Computed values

Q: What does ωB97X-D3(BJ) give for the transition state of the gas-phase abstraction Ir(EtCp)(cod) + H → Ir(cyclo[C(CH2CH2)CHCHCHCH])(cod) + H2 (doublet path; cod: 1,5-cyclooctadiene)?
A: The r_C–H (breaking bond) is 1.39 angstrom, the MBO(C–H) for the breaking bond is 0.44, the H–H distance of the bond being formed is 0.93 angstrom and the forming H···H Mayer bond order is 0.55.

Task: estimate the harmonic transition-state theory on r2SCAN+rVV10//rev-vdW-DF2 result for the reaction CH3F* → CH3* + F* on Al-terminated RuAl(100) (remark: the same calculation in rev-vdW-DF2 missed its lab check on barriers; a structure isn't fully relaxed).
Answer: log₁₀ of the forward rate constant kf (s⁻¹) at 200 °C 9.5, log₁₀ of the forward rate constant kf (s⁻¹) at 300 °C 10.1, log₁₀ of the forward rate constant kf (s⁻¹) at 400 °C 10.6, log10(k_rev/s⁻¹) at 300 °C, per site at unit coverages -13.6 and log10 of the reaction probability per gas-surface collision at 300 °C -1.6

Task: estimate the r2SCAN-D4//ωB97X-D3(BJ) result for the gas-phase ligand exchange SiH2Cl2 + Al(N(CH3)2)3 → SiHCl2N(CH3)2 + AlH(N(CH3)2)2 (remark: not checked against measurements; a lower saddle may exist).
Answer: TS enthalpy at 298 K relative to separated reactants (singlet pathway, step 2 of 2) -17.6 kJ/mol

Q: What does transition-state theory on rev-vdW-DF2//r2SCAN+rVV10 give for the reaction O-H* + MoCl5 → O-MoCl4* + HCl at a full inhibitor layer of butyltrihydroxysilane (bound by Si(nBu)(OH)3 + OH* → SiC4H11O3* + H2O; 3.6 per nm²), less one molecule per cell, on amorphous Al2O3 with 7.2 OH per 100 Å² of surface (1.11 nm² cell, gas at 10 Pa) (remark: not checked against measurements; a product has no bond to the surface, and might desorb; an unconfirmed saddle; one patch of a glass that a learned potential made; the reference layer relaxed to a lower form; the slab has a lower form; with estimated vibrations)?
A: The common logarithm of the rate coefficient for the reverse process (per second) at 400 °C is 12.0.

Task: estimate the ωB97M-V//r2SCAN+rVV10 result for the reaction Si* + F* + Hacac(g) → Si(acac)* + HF(g) at a top Si atom (originally bonded to 3 O and 1 F) on α-cristobalite SiO2(101) with 4.9 F per nm² (1.63 nm² cell) (remark: not checked against measurements).
Answer: reaction energy for uptake of the ligand 0.33 eV

Task: estimate the ωB97X-D3(BJ) result for gaseous MoPhCl5⁻ (doublet, anion of: pentachloro(phenyl)molybdenum).
Answer: Hirshfeld partial charge on molybdenum 0.63 e, Hirshfeld charge on the phenyl ligand -0.39 e, algebraically smallest Hirshfeld charge of an individual chlorine atom -0.31 e, most positive stockholder (Hirshfeld) charge of any Cl atom -0.20 e, integrated spin density on the Mo atom (Hirshfeld partitioning) 0.84 and Hirshfeld spin population on the phenyl ligand 0.01

Q: What does HSE06 give for an aluminum vacancy defect (VAl) in zinc blende AlAs (in its lowest form at each charge) (remark: the same atoms are lower as another defect; the spin is unsure; a charge isn't stable at this strain; not checked against measurements)?
A: The formation energy relative to the unstrained crystal at -2% biaxial strain in the (001) plane, most stable orientation, defect charge +1, Fermi energy at the valence band edge is 0 meV.

Task: estimate the r²SCAN result for an O atom (bonded to 4 In; 3.59 Å from the defect) at interstitial H (charge -1; as a hydroxyl; nearest metals In at 2.7 Å, In at 2.7 Å, In at 2.7 Å, In at 2.8 Å and In at 2.9 Å) in amorphous In-Ga oxide (In:Ga = 3:1) (remark: such values missed their lab check; a learned potential made the glass; it may ionize in a larger cell; metals trap two of the electrons, and in HSE06 such forms are almost never as stable as charge +1).
Answer: C_Q (e²qQ/h) of ¹⁷O 4.57 MHz and EFG asymmetry parameter η 0.28